First-principles data

compound; case; functional; remark; Arrhenius activation energy of the reaction from the adsorbed state (400 °C) [eV]; log10 of the rate constant of the reaction from the adsorbed state in s⁻¹ (400 °C); log10 of the reverse rate constant in s⁻¹ (400 °C); log10 of the forward rate per site in s⁻¹, ignoring the reverse reaction (400 °C)
bare Cu(111); "reaction [C4H10O3P]* + MoO2Cl2 → Cl* + [C4H10O3P]MoO2Cl* at a full inhibitor layer of butylphosphonic acid (bound by BuPO3H2 → PC4H10O3* + ½ H2; 5.4 per nm²), less one molecule per cell,, 1.48 nm² cell, gas at 10 Pa"; transition-state theory on rev-vdW-DF2//r2SCAN+rVV10; "not checked against measurements; from a constrained structure, not a true saddle; the reference layer relaxed to a lower form; the top may be a constrained point on the way into the layer; with estimated vibrations"; 0.66; 7.2; 5.8; -3.4